1. WTlH₂Cl₈ [P1̄]: r²SCAN+U+rVV10 effective density of valence states at 300 K 8.9e+19 per cm³, distance to the next valence band of its spin 0.89 eV, distance to the valence top of the other spin 0.97 eV
2. PaMgBr₆ [C2/m]: r²SCAN+rVV10 effective density of valence states at 300 K 2.6e+21 per cm³, distance to the next valence band of its spin 1.96 eV, distance to the valence top of the other spin 1.99 eV
3. M-TaYbO₄: r2SCAN effective density of valence states at 300 K 1.1e+20 per cm³, distance to the next valence band of its spin 0.01 eV, distance to the valence top of the other spin 0.28 eV
4. RaEuHfSnO6 [F-43m]: r2SCAN effective density of valence states at 300 K 3.6e+21 per cm³, distance to the next valence band of its spin 0.00 eV
5. Mg2MnO4 [P4122]: r²SCAN+U effective density of valence states at 300 K 2.3e+20 per cm³, distance to the next valence band of its spin 0.01 eV, distance to the valence top of the other spin 0.26 eV
6. RbMgTiF6 [Imma]: r²SCAN+U effective density of valence states at 300 K 2.3e+21 per cm³, distance to the next valence band of its spin 0.00 eV
7. Am₃AlO₆ [Cmc2₁]: r2SCAN effective density of valence states at 300 K 7.5e+19 per cm³, distance to the next valence band of its spin 0.14 eV, distance to the valence top of the other spin 2.90 eV
8. V₂Co₂MgO₈ [Pm]: r²SCAN+U effective density of valence states at 300 K 3.9e+20 per cm³, distance to the next valence band of its spin 0.00 eV, distance to the valence top of the other spin 0.09 eV
9. Pb2Cu7(AsO4)6 [P-1]: r2SCAN effective density of valence states at 300 K 6e+20 per cm³, distance to the next valence band of its spin 0.01 eV, distance to the valence top of the other spin 0.12 eV
10. Sn₂Eu₂O₇ [Fd3̄m]: r2SCAN effective density of valence states at 300 K 1.8e+21 per cm³, distance to the next valence band of its spin 0.00 eV, distance to the valence top of the other spin 0.38 eV
11. KGe₂VCl₈ [P1̄]: r²SCAN+U+rVV10 effective density of valence states at 300 K 9.5e+19 per cm³, distance to the next valence band of its spin 0.19 eV, distance to the valence top of the other spin 0.45 eV
12. CsMnGa₂(PO₄)₃·2H₂O [C2/c]: r²SCAN+U effective density of valence states at 300 K 1e+21 per cm³, distance to the next valence band of its spin 0.00 eV, distance to the valence top of the other spin 1.41 eV
13. VOF₂ [P1]: r²SCAN+U effective density of valence states at 300 K 4.9e+20 per cm³, distance to the next valence band of its spin 0.01 eV, distance to the valence top of the other spin 1.59 eV
14. RhLuF₇ [P2₁]: r2SCAN effective density of valence states at 300 K 6.9e+20 per cm³, distance to the next valence band of its spin 0.00 eV, distance to the valence top of the other spin 0.27 eV
15. PuNa₂Br₂Cl₄ [C2/m]: r²SCAN+rVV10 effective density of valence states at 300 K 5.9e+19 per cm³, distance to the next valence band of its spin 0.07 eV, distance to the valence top of the other spin 0.29 eV
16. BaCa2MnCl8 [P2/m]: r²SCAN+U+rVV10 effective density of valence states at 300 K 1.2e+20 per cm³, distance to the next valence band of its spin 0.16 eV, distance to the valence top of the other spin 0.60 eV
17. cubic MnRb₂F₆: r²SCAN+U effective density of valence states at 300 K 5.2e+21 per cm³, distance to the next valence band of its spin 0.00 eV, distance to the valence top of the other spin 0.26 eV
18. Gd₃Al₄CmO₁₂ [Pm]: r2SCAN effective density of valence states at 300 K 3.2e+20 per cm³, distance to the next valence band of its spin 0.11 eV, distance to the valence top of the other spin 0.80 eV
19. VSrF₆ [P1̄]: r²SCAN+U effective density of valence states at 300 K 2e+21 per cm³, distance to the next valence band of its spin 2.27 eV, distance to the valence top of the other spin 2.31 eV
20. InFe₂BiO₆ [R3]: r²SCAN+U effective density of valence states at 300 K 7.5e+19 per cm³, distance to the next valence band of its spin 0.58 eV, distance to the valence top of the other spin 0.06 eV
21. MoLaCa₂O₆ [P2₁/c]: r²SCAN+U effective density of valence states at 300 K 5.8e+19 per cm³, distance to the next valence band of its spin 0.06 eV, distance to the valence top of the other spin 1.60 eV
22. PuTi2O6 [C2/m]: r2SCAN effective density of valence states at 300 K 8.4e+19 per cm³, distance to the next valence band of its spin 0.26 eV, distance to the valence top of the other spin 1.53 eV
23. Ti₆LaO₁₂ [Cm]: r²SCAN+U effective density of valence states at 300 K 7.1e+20 per cm³, distance to the next valence band of its spin 0.01 eV, distance to the valence top of the other spin 2.98 eV
24. TiCoCe₂S₅ [Cmc2₁]: r2SCAN effective density of valence states at 300 K 2.7e+19 per cm³, distance to the next valence band of its spin 0.03 eV, distance to the valence top of the other spin 0.04 eV
25. CuIrF6 [P-1]: r2SCAN effective density of valence states at 300 K 3.3e+20 per cm³, distance to the next valence band of its spin 0.08 eV, distance to the valence top of the other spin 0.32 eV
26. LiGaVO4 [C2/m]: r²SCAN+U effective density of valence states at 300 K 1.9e+20 per cm³, distance to the next valence band of its spin 0.15 eV, distance to the valence top of the other spin 1.51 eV
27. NpNiNa₂O₆ [I4/mmm]: r²SCAN+U effective density of valence states at 300 K 1.5e+20 per cm³, distance to the next valence band of its spin 0.61 eV, distance to the valence top of the other spin 0.38 eV
28. C24H36N2NiO8 [P1]: r²SCAN+rVV10 effective density of valence states at 300 K 5.6e+20 per cm³, distance to the next valence band of its spin 0.60 eV, distance to the valence top of the other spin 0.56 eV
29. C₈H₂₀Cl₄O₆Tc [Fdd2]: r²SCAN+rVV10 effective density of valence states at 300 K 4.7e+20 per cm³, distance to the next valence band of its spin 0.00 eV, distance to the valence top of the other spin 0.41 eV
30. SrCu2CdF8 [I-4]: r2SCAN effective density of valence states at 300 K 2.3e+21 per cm³, distance to the next valence band of its spin 0.00 eV, distance to the valence top of the other spin 0.28 eV
31. MnK₂Br₅ [I4mm]: r²SCAN+U+rVV10 effective density of valence states at 300 K 1.2e+20 per cm³, distance to the next valence band of its spin 0.05 eV, distance to the valence top of the other spin 0.30 eV
32. MnF₃ [P2₁/c]: r²SCAN+U effective density of valence states at 300 K 2.1e+20 per cm³, distance to the next valence band of its spin 0.09 eV, distance to the valence top of the other spin 2.23 eV